Computed values

r²SCAN+rVV10 run on π-GeS finished: crystal density = 4.06 g cm⁻³, energy above the convex hull of competing phases = 36 meV atom⁻¹, crystal binding energy relative to isolated atoms = 3.83 eV per atom [expt.: GeS (Pnma): cohesive energy = 715 kJ/mol, or 3.71 eV per atom (heats of formation); GeS (amorphous): density = 3.31 g/cm³ (red-brown form, specific gravity)]
DFT-r2SCAN run on tetragonal As2 In1 W9 (P4/mmm, No. 123) finished: crystal density = 15.59 g cm⁻³, crystal binding energy relative to isolated atoms = 6.62 eV per atom, total density of states (TDOS) at E_F = 0.476 per eV per atom
DFT-r2SCAN run on InV2O4 (I41/amd) finished: crystal density = 5.71 g cm⁻³, energy above the convex hull of competing phases = 80 meV atom⁻¹, crystal binding energy relative to isolated atoms = 5.56 eV per atom, total density of states (TDOS) at E_F = 0.17 per eV per atom
DFT-r2SCAN run on C14 ZrAl2 (P63/mmc) finished: crystal density = 4.57 g cm⁻³, energy above the convex hull of competing phases = -53 meV atom⁻¹, total density of states (TDOS) at E_F = 0.32 per eV per atom [expt.: density = 4.56 g/cm³ (C14, MgZn2 type Laves phase, calculated from X-ray cell)]
r²SCAN+rVV10 run on orthorhombic As3 Br2 Cl1 Zn6 (Pbam, No. 55) finished: crystal density = 4.80 g cm⁻³, energy above the convex hull of competing phases = 11 meV atom⁻¹, crystal binding energy relative to isolated atoms = 2.51 eV per atom
DFT-r2SCAN run on Mn5In2N5 (I4/mmm) finished: crystal density = 6.41 g cm⁻³, energy above the convex hull of competing phases = 71 meV atom⁻¹, crystal binding energy relative to isolated atoms = 4.16 eV per atom, total density of states (TDOS) at E_F = 0.34 per eV per atom
DFT-r2SCAN run on fluorite-type PtAl2 (Fm-3m) finished: crystal density = 8.06 g cm⁻³, energy above the convex hull of competing phases = -32 meV atom⁻¹, crystal binding energy relative to isolated atoms = 5.26 eV per atom, total density of states (TDOS) at E_F = 0.38 per eV per atom [expt.: density = 7.963 g/cm³ (X-ray)]
DFT-r2SCAN run on tetragonal Ge8 Ni8 Y3 (I4/mmm, No. 139) finished: crystal density = 7.58 g cm⁻³, energy above the convex hull of competing phases = 56 meV atom⁻¹, crystal binding energy relative to isolated atoms = 4.81 eV per atom, total density of states (TDOS) at E_F = 0.50 per eV per atom
r²SCAN+rVV10 run on cubic Ag1 Rh2 Se4 (Fd-3m, No. 227) finished: crystal density = 7.16 g cm⁻³, energy above the convex hull of competing phases = 28 meV atom⁻¹, crystal binding energy relative to isolated atoms = 4.08 eV per atom, total density of states (TDOS) at E_F = 0.72 per eV per atom
DFT-r2SCAN run on orthorhombic N6 Si2 Ta2 W1 (Cmcm, No. 63) finished: crystal density = 10.73 g cm⁻³, crystal binding energy relative to isolated atoms = 6.50 eV per atom
DFT-r2SCAN run on cubic Ag3 Ge1 O4 (P-43n, No. 218) finished: crystal density = 6.97 g cm⁻³, energy above the convex hull of competing phases = 22 meV atom⁻¹, crystal binding energy relative to isolated atoms = 3.72 eV per atom, total density of states (TDOS) at E_F = 0.33 per eV per atom
DFT-HSE06 run on rhombohedral Bi7 Na8 O24 Sb1 (R3, No. 146) finished: crystal density = 6.29 g cm⁻³, energy above the convex hull of competing phases = 3 meV atom⁻¹
DFT-r2SCAN run on cubic Pt (Fm-3m, No. 225), treated as non-magnetic finished: crystal density = 21.18 g cm⁻³, crystal binding energy relative to isolated atoms = 5.68 eV per atom, total density of states (TDOS) at E_F = 1.916 per eV per atom [expt.: Pt (Fm-3m): density = 21.45 g/cm³ (pure), cohesive energy = 565.3 kJ/mol (atomisation enthalpy)]
DFT-r2SCAN run on tetragonal Ba1 C1 Hf1 In1 O1 Sc2 (P4/nmm, No. 129) finished: crystal density = 6.31 g cm⁻³, energy above the convex hull of competing phases = 125 meV atom⁻¹, crystal binding energy relative to isolated atoms = 5.54 eV per atom, total density of states (TDOS) at E_F = 0.39 per eV per atom
DFT-r2SCAN run on orthorhombic Ga1 In1 O3 (Pnma, No. 62) finished: crystal density = 7.35 g cm⁻³, crystal binding energy relative to isolated atoms = 4.66 eV per atom
r²SCAN+rVV10 run on tetragonal As3 Hf2 Na2 S2 Sc1 (I4/mmm, No. 139) finished: crystal density = 5.96 g cm⁻³, energy above the convex hull of competing phases = 54 meV atom⁻¹, crystal binding energy relative to isolated atoms = 4.88 eV per atom, total density of states (TDOS) at E_F = 0.08 per eV per atom
DFT-r2SCAN run on orthorhombic Bi1 O6 Sr1 V1 Zn1 (Pnma, No. 62) finished: crystal density = 5.64 g cm⁻³, energy above the convex hull of competing phases = 38 meV atom⁻¹, crystal binding energy relative to isolated atoms = 5.04 eV per atom
DFT-r2SCAN run on alpha-SnO (P4/nmm, No. 129) finished: crystal density = 6.25 g cm⁻³, energy above the convex hull of competing phases = 41 meV atom⁻¹, crystal binding energy relative to isolated atoms = 4.41 eV per atom [expt.: density = 6.446 g/cm³ (tetragonal), cohesive energy = 833 kJ/mol (heats of formation)]
DFT-r2SCAN run on cubic Mg1 O4 Sc2 (Fd-3m, No. 227) finished: crystal density = 3.55 g cm⁻³, energy above the convex hull of competing phases = 47 meV atom⁻¹, crystal binding energy relative to isolated atoms = 6.57 eV per atom
DFT-r2SCAN run on hexagonal Fe6 P1 Si2 (P-62m, No. 189) finished: crystal density = 6.89 g cm⁻³, energy above the convex hull of competing phases = 11 meV atom⁻¹, crystal binding energy relative to isolated atoms = 4.79 eV per atom, total density of states (TDOS) at E_F = 0.49 per eV per atom
DFT-r2SCAN run on orthorhombic As1 Ba1 Mg2 N1 (Cmcm, No. 63) finished: crystal density = 4.37 g cm⁻³, energy above the convex hull of competing phases = 205 meV atom⁻¹, crystal binding energy relative to isolated atoms = 3.51 eV per atom
DFT-r2SCAN run on monoclinic Ti2O2(SO4)(OH)2·2H2O (C2/c, No. 15) finished: crystal density = 2.36 g cm⁻³, energy above the convex hull of competing phases = 81 meV atom⁻¹, crystal binding energy relative to isolated atoms = 4.65 eV per atom
r²SCAN+rVV10 run on rhombohedral Na2 O4 Sr3 (R-3m, No. 166) finished: crystal density = 4.36 g cm⁻³, energy above the convex hull of competing phases = 13 meV atom⁻¹, crystal binding energy relative to isolated atoms = 4.64 eV per atom
DFT-r2SCAN run on tetragonal Pt1 Zn3 (I4/mmm, No. 139) finished: crystal density = 11.64 g cm⁻³, energy above the convex hull of competing phases = 32 meV atom⁻¹, crystal binding energy relative to isolated atoms = 2.93 eV per atom, total density of states (TDOS) at E_F = 0.26 per eV per atom